Calculated properties

crystal & system & theory & remark & ionisation energy [eV] \\
\hline
W2MoS3Se3 & sheet, +2.4% uniaxial strain in its plane, at right angles to a shortest lattice vector, other dimensions held & GGA-PBEsol & doubtful & 5.40 \\
Ge₂SSe & two-dimensional (2D) nanosheet & GGA-PBE & doubtful: it relaxed to a cell whose proportions differ from the given one's by over 8% & 4.72 \\